First-principles data

RPBE//rev-vdW-DF2 run on bond cleavage in adsorbed SiF2I yielding SiF2* + I* on the Mo/Si termination of tetragonal MoSi2(110) (remark: no saddle, and the path may rise further; the top lies below the separated reactants or products) finished: energy barrier of the proposed pathway from the adsorbed reactant = 0.05 eV
r2SCAN with a full core hole run on amorphous 1:3:6 indium-gallium-zinc oxide, O atom (neighbours Ga at 1.80 Å (which has 4 O), Zn at 1.94 Å (4 O), Zn at 1.99 Å (4 O)), pristine, quenched model 7, 1 eV broadening, energies calibrated against the measured ZnO peak (remark: such values missed their lab check; a learned potential made the glass) finished: X-ray absorption onset E_onset at the O K edge (0.25 Mb criterion) = 532.16 eV, centroid energy of the O K-edge absorption spectrum between 528 and 548 eV = 538.71 eV, O K-edge XANES peak energy (peak 1 of 2) = 537.4 eV, photon energy of O K-edge absorption peak 2 of 2 = 546.2 eV
r2SCAN+rVV10 on rev-vdW-DF2 geometries run on bare monoclinic ZrO2(001), ordered monolayer of the sulfonic acid C6H6O3S (R-SO3H → RSO3* + H*, R = phenyl, H* on a surface anion) (remark: not checked against measurements; the surface may rebuild to a lower form; a small difference, which magnifies errors; at one density or more, includes a rearrangement of the surface) finished: reaction energy per additional molecule as coverage goes from 2.48 to 3.73 nm⁻² (negative if favourable) = -2.6 eV
r2SCAN+rVV10 run on bare (111)-oriented Ir, band of the bend of CH bonded to two C, Ir and Ru (the 2nd highest in wavenumber of 3 such; one mode per cell) at the reacting site after the step Ru(EtCp)2 → C14H17Ru* + H* (Ru(EtCp)2 dissociates at a C-H bond of an ethyl's CH3), supercell cross-section 1.0 nm² (remark: not checked against measurements; the product may have lower forms) finished: infrared intensity I_⊥ (per cell, field perpendicular to the surface plane) = 0.4 km/mol
r2SCAN+rVV10 run on O3≡Si• dangling bond near the SiO2/Si0.75Ge0.25(110) interface, with the Si0.75Ge0.25 pseudomorphically strained to Si, 4.3 Å into the amorphous SiO2 from interface 2, total charge 0, reaction: Si-H + HF → Si-F + H2 (remark: one path at one site in one model; not checked against measurements) finished: initial-state energy relative to the isolated neutral passivated site and gas-phase HF = -0.48 eV, transition state (TS) energy with the non-interacting neutral passivated defect and HF gas molecule as the reference = 1.08 eV, reaction energy at infinite separation of reactants and products = -1.50 eV
DD-PBE0 on HSE06 geometries run on w-AlN, hydrogen–beryllium defect pair (H_{i}–Be_{Al}), charge -1, spin 1/2, about Cs symmetry, nucleus: N with 1 Be at 1.86 Å, 3 Al at 1.87 to 1.91 Å and 1 H at 2.01 Å, 2.01 Å from the atom with the most spin, mean of 2 alike (remark: this charge is never the stable one) finished: a_iso(¹⁴N) = 19.2 MHz, ¹⁴N anisotropic hyperfine constant b (A∥ = a + 2b) = 4.59 MHz, quadrupolar coupling constant C_Q for nitrogen-14 = 0.34 MHz, Voronoi spin population of the atom = 0.086 electrons
r²SCAN run on amorphous In-Zn oxide (In:Zn = 1:1), Zn atom (bonded to 4 O; 2.22 Å from the defect) at an O vacancy (charge +2; the missing O was bonded to 2 In and 2 Zn; nearest metals Zn at 2.1 Å, Zn at 2.2 Å, In at 2.3 Å, In at 2.8 Å and In at 3.3 Å) (remark: not checked against measurements; a learned potential made the glass; without the cell's charged background, about 0.2 eV higher per unit of positive charge; with the core hole its sign may differ) finished: initial-state zinc 1s core-electron binding energy minus its mean value in the film without defects = 0.72 eV, Zn 1s binding energy shift in the initial-state approximation, relative to the same atom without the defect = 0.64 eV
LAK on r2SCAN geometries run on amorphous 4:1:1 indium-gallium-zinc oxide, O atom (bonded to 2 In, 1 Ga and 1 Zn; 3.11 Å from the defect) at an O vacancy (charge 0; the missing O was bonded to 2 In and 1 Ga; nearest metals Ga at 1.6 Å, In at 1.8 Å, In at 2.5 Å, In at 3.3 Å and In at 3.5 Å) (remark: such values missed their lab check; a learned potential made the glass) finished: ¹⁷O NMR quadrupolar coupling parameter C_Q = -2.18 MHz
PBEsol on HSE06 geometries run on MgO in Fm-3m, Ga on Mg's site next to a vacancy of Mg, charge +2, spin 3/2, about C2v symmetry, nucleus: O with 6 Mg at 2.07 to 2.16 Å, 2.93 Å from the atom with the most spin, mean of 4 alike finished: ¹⁷O Fermi contact term = -0.48 MHz, anisotropic ¹⁷O hyperfine coupling constant b (A∥ = a + 2b) = -2.27 MHz, eQV_zz/h at the ¹⁷O nucleus = -0.76 MHz, Voronoi spin population of the atom = 0.045 electrons
PBEsol ΔSCF on r2SCAN+rVV10 geometries run on bare W(110), Ti atom (in Cl3Ti; bonded to 3 Cl, and to 4 W of the surface) of the adsorbed product of the step TiCl4 → TiCl3* + Cl*, coverage 0.88 per nm² (remark: not checked against measurements; the product may have lower forms; less sure for a transition metal in a compound) finished: E_B(Ti 2p3/2) + Φ(adsorbate-free surface) − E_B(Ti 2p3/2 of Ti bonded to 4 Cl in gas-phase TiCl4) = -4.99 eV
r²SCAN run on AlTi2N in P63/mmc, decohesion between adjacent (0001) planes, MAX phase (remark: this method missed its lab check; r2SCAN probably overstates the clean faces' magnetism; leaves out plastic flow and lattice trapping) finished: Griffith critical stress intensity factor K_Ic = 1.20 MPa m^0.5
r2SCAN on HSE06 geometries run on 4H-SiC, titanium–chlorine defect pair (TiSi–ClC), 4H polytype, charge +1, spin 1, on the quasi-cubic site of C and the quasi-cubic site of Si, about Cs symmetry, nucleus: Ti with 4 C at 1.96 to 2.38 Å, 1 Cl at 2.41 Å and 1 Si at 2.63 Å, part of the defect and with the most spin (remark: transition-metal guests' couplings missed their lab check; the ground state is unsure; the orbital term is left out, and may be large; in a test radical the isotropic part was over 25% off the all-electron value) finished: dipolar hyperfine constant T for ⁴⁷Ti (A∥ = a_iso + 2T) = 5.20 MHz